DFT results

1. NdBiO4 (neodymium bismuth oxide) (#15): HSE (remark: 4f levels left out) calculated band gap 2.30 eV
2. CdAlBiTe (cadmium aluminum bismuth telluride) (#160): r²SCAN modulus of rigidity 20 GPa, E-modulus 51 GPa
3. ScZrGe4 (scandium zirconium germanide) (#38), (113) face: r²SCAN surface energy 1.27 J/m2
4. LiLaSb (lithium lanthanum antimonide) (#194), (10-11) face: r²SCAN (remark: on (10−11), C next to La, H to La and Li) E_ads(dissociated CH4, adjacent fragments, r2SCAN) -0.87 eV
5. Tb6CoBi2 intermetallic (#189): r²SCAN (remark: 4f levels left out) calculated band gap 0.00 eV
6. Pd9GaSn2 intermetallic (#107), oxygen interstitial defect (O_i): r²SCAN interstitial oxygen binding energy -0.15 eV, relaxation volume of one O interstitial 11.0 Å^3, change in total cell magnetisation on addition of one oxygen atom 0.00 μB
7. BiHgO3 (bismuth mercury oxide) (#167): r2SCAN+rVV10 atomic volume 14.6 Å³ per atom
8. ZrReSi (zirconium rhenium silicide) (#189): r²SCAN density 10.56 g/cm^3, E_coh 6.80 eV/atom, electronic density of states at the Fermi level N(EF) 0.241 per eV per atom